We ran PBEsol on r²SCAN+rVV10 geometries on a substrate-free ZrO₂ film with a thickness of 6 cation layers, cut parallel to the (001) plane of the polar Pca21 crystal (c-axis polarization, (1×2) surface cell, passivated with 2 OH⁻ at the positive polar face and 2 H⁺ at the negative polar face, 1 Ta on Zr sites plus 1 N on O sites in a 53 Å² cell, dopants in the top cation layer at the positive polar face) (remark: not checked against measurements; includes a lasting rearrangement of the host) and found that its dissolution energy of monoclinic TaON in the host, releasing monoclinic ZrO₂ is -0.592 eV per Ta.
When a substrate-free TiO₂ film (tetragonal rutile, P42/mnm) with (110) orientation and 6 layers of cations ((2×1) surface supercell, unpassivated, 1 Ta_Ti + 1 N_O per 38 Å², dopants in the central layers) is calculated with LDA on r²SCAN+rVV10 geometries (remark: not checked against measurements), the solution energy (taking up monoclinic TaON and giving off rutile TiO2) is 0.673 eV per Ta and the absolute change in vacuum-level offset upon doping is 0.13 eV.